When BaLaRh4 (space group F-43m) is calculated with r2SCAN, the main component Vzz of the EFG tensor at Ba is 0.00 ×10²¹ V/m², the main component Vzz of the EFG tensor at La is 0.00 ×10²¹ V/m², the main component Vzz of the EFG tensor at Rh is -6.43 ×10²¹ V/m² and the electric field gradient asymmetry η at the rhodium nucleus is 0.00.